Simulation summary

r2SCAN+rVV10 gives a-Si0.66Al0.17Y0.17O0.75N0.72 (remark: a learned potential made the glass) a density (d) of 3.352 g/cm3, a Young's modulus of 147 GPa, a cation coordination number (mean) of 4.45, a mean bond length ⟨d⟩ of 1.886 Å and a formation energy per atom (E_form) of -2.17 eV/atom.
DFT (r2SCAN) gives Co74Zr8P18 metallic glass (remark: a learned potential made the glass) a density (d) of 8.003 g/cm3, a mean coordination of 12.0, a mean bond length ⟨d⟩ of 2.541 Å and a formation energy per atom (E_form) of -0.198 eV/atom.
DFT (r2SCAN) gives amorphous Al56Hf34Nb10 oxide (remark: a learned potential made the glass) an εs of 13.8.
DFT (r2SCAN) gives amorphous 67SiO2·33BaO (remark: a learned potential made the glass) an εs of 8.48.